DFT results

1. InGaNAs in Pm, (001)-plane biaxial strain: +1%, cell clamped out of plane: PBE calculated E_g 0.00 eV
2. wurtzite AlN in P63mc: LDA (VWN) calculated E_g 4.20 eV [lab value: band gap = 6.2 eV (wurtzite, 300 K, direct)]
3. ordered In₀.₅Al₀.₅N in Cm, [010] axis strained uniaxially by +2.4%: PBE calculated E_g 1.07 eV [lab value: In0.5Al0.5N (alloy, wurtzite, P63mc): optical gap = 2.56 eV (film, sputtered on sapphire, degenerate n-type 10^20-10^21 cm-3, Burstein-Moss shifted)]
4. Cs2O6IBr in Cm, -1% biaxial strain in the (001) plane: r²SCAN+D4 calculated E_g 3.41 eV
5. ordered Sn₀.₂₅Si₀.₂₅Ge₀.₅ in Pmm2, under 2 GPa: PBE calculated E_g 0.00 eV
6. RuCoGeAl in P4mm: revPBE calculated E_g 0.00 eV
7. CrFe₄B₂Si in I4/mcm, under 2.5 GPa: r2SCAN calculated E_g 0.00 eV
8. PbSi₅Ge₆ in C2: r2SCAN calculated E_g 0.58 eV
9. ordered InGa₀.₅Al₀.₅O₃ in R3: GW (G0W0@PBE) calculated E_g 3.65 eV
10. Rb₂AgSbO₄ in P2₁/m: HSE06@PBE calculated E_g 2.63 eV
11. Ni₂SbBr in P-6m2: HSE06 calculated E_g 0.00 eV
12. LN (LiNbO₃) in Cmcm: r2SCAN calculated E_g 3.83 eV [lab value: LiNbO3 (R3c): band gap = 4.19 eV (ultraviolet reflectivity)]
13. copper gallium disulfide (CuGaS₂) in P3m1, (0001)-plane biaxial strain: -3%, cell clamped out of plane: r2SCAN calculated E_g 0.00 eV [lab value: unstrained CuGaS2 (chalcopyrite, I-42d): band gap = 2.43 eV (300 K)]
14. SnS₂O₆ in Pa-3: AM05 calculated E_g 2.15 eV
15. tetragonal calcium titanium oxide in I4/mcm, +2.4% (001) biaxial strain: GLLB-SC calculated E_g 4.21 eV [lab value: unstrained CaTiO3 (Pnma): band gap = 3.4 eV (ceramic, approximate)]
16. SiC₇ in P-43m: HSE06@PBE calculated E_g 3.74 eV
17. Mo₃ReS₈ in Pmm2, [100] axis strained uniaxially by -1.5%: GFN1-xTB (tight binding) (remark: doubtful: it relaxed to a cell whose proportions differ from the given one's by over 8%) calculated E_g 0.00 eV
18. CaZnO₂ in P3m1, -1% (0001) biaxial strain: PBEsol calculated E_g 2.28 eV
19. La₂FeAlO₆ in Fm-3m, under 7.5 GPa: vdW-DF2 calculated E_g 0.37 eV
20. InAuPdBi in F-43m: LDA calculated E_g 0.00 eV
21. TiO2 in P42/nmc, on the lattice of HfO2: PBEsol+SOC calculated E_g 1.75 eV [lab value: unstrained TiO2 (phase not stated): band gap = 2.9 eV]
22. Al3GaSb2As2 in Cmm2, +3.6% biaxial strain in the (001) plane: HSE06@PBE calculated E_g 0.77 eV
23. ordered Sn₀.₅Si₀.₅O₂ in R-3m: PBE calculated E_g 1.65 eV
24. HfO2 in Pca21, at 2.5 GPa: PBEsol calculated E_g 4.36 eV [lab value: HfO2 (amorphous) at ambient pressure: band gap = 5.7 eV (electron energy loss spectroscopy)]
25. Pb₂ZrSnO₆ in R3m: PBEsol calculated E_g 2.87 eV
26. Re3Ir in I4/mmm: MS2 calculated E_g 0.00 eV
27. hafnium orthosilicate (HfSiO₄) in C2/m: PBE calculated E_g 4.89 eV [lab value: HfSiO4 (amorphous): band gap = 6.0 eV]
28. LuGaO₃ in P6₃/mmc, (0001)-plane biaxial strain: +1%, cell clamped out of plane: HSE06@PBE calculated E_g 4.27 eV
29. ordered Si₀.₅Ge₀.₅ in Cm: revTPSS calculated E_g 0.45 eV [lab value: Si0.5Ge0.5 (alloy, amorphous): optical gap = 1.43 eV (film, hydrogenated a-Si,Ge:H, about 50 at.% Ge, magnetron sputtered, Tauc plot)]
30. germanium monoselenide (GeSe), two-dimensional crystal, uniaxial strain of +4.8% parallel to the shortest primitive vector, no Poisson relaxation: HSEsol calculated E_g 1.33 eV
31. wurtzite InN in P63mc: r2SCAN (remark: doubtful: the gap is so narrow that the bands may be crossed or inverted) calculated E_g 0.07 eV [lab value: band gap = 0.7 eV (wurtzite, 298 K, approximate)]
32. Ni₂InBi in Pmn2₁, +1.5% (010) biaxial strain: PBE calculated E_g 0.00 eV